DFT results

compound  functional  stable charge state at midgap Fermi level [e]  most positive thermodynamically stable charge [e]  lowest thermodynamically stable charge state [e]
adjacent Hf_W–O_Se complex in free-standing monolayer 2H-WSe₂  HSE06 hybrid DFT  -1  0.00  -2